triclinic In4HfSn2O12 (space group P1) by HSE -> theoretical band gap 3.33 eV
tetragonal Ca3CuN2O (space group P4/mmm) by HISS -> theoretical band gap 0.00 eV
tetragonal Pt5Cu (space group P4/mmm) by r²SCAN+SOC -> theoretical band gap 0.00 eV
orthorhombic BaCaCdAs2(100) slab (space group Cmc2_1), film thickness 6.6 Å by GGA-PBEsol -> theoretical band gap 0.41 eV
PtPdTe4 (space group C2/m), (110) surface, 7.9 Å film by HISS -> theoretical band gap 0.00 eV
orthorhombic CsRbTlBi (space group Imm2) by HISS -> theoretical band gap 0.21 eV
monoclinic LiAlSiGeO6 (space group P2) by HSE -> theoretical band gap 6.18 eV
orthorhombic Cd4HgSeTe4(100) slab (space group Imm2), film thickness 4.5 Å by HSEsol -> theoretical band gap 2.51 eV
rhombohedral FeNi6(10-11) slab (space group R-3), film thickness 12.3 Å by HISS -> theoretical band gap 0.00 eV
YScO4 (space group Cm), (010) surface, 3.5 Å film by HISS -> theoretical band gap 4.98 eV
TiCu2 (space group Cmcm), (010) surface, 9.0 Å film by HSE -> theoretical band gap 0.00 eV
tetragonal Sc2FeIn (space group P4/mmm) by HSE -> theoretical band gap 0.00 eV